Calculated properties

Crystal, Symmetry, Theory, Remark, ΔH_mix relative to NiAl (Pm-3m) and CoAl (Pm-3m) [meV/atom]
CoNi3Al4, Im-3m, r²SCAN, doubtful: it includes the strain energy of another functional's geometry, -5.719